First-principles data

[B3LYP] orthorhombic K2BC3N3 in #43, P-on-N substitution (5-fold site), sublattice concentration 1/12: computed HOMO-LUMO energy gap ΔE_HL = 2.537 eV
[DD-r2SCANH] Ga5Al3P5As3 in P1, neutral Ga vacancy (site 2 of 5), 32-atom cell (remark: doubtful: a missing or small moment may come from starting with too little spin, or none): computed HOMO-LUMO energy gap ΔE_HL = 0.000 eV, total magnetic moment per cell = 0.000 Bohr magnetons, largest atomic spin magnetic moment = 0.000 Bohr magnetons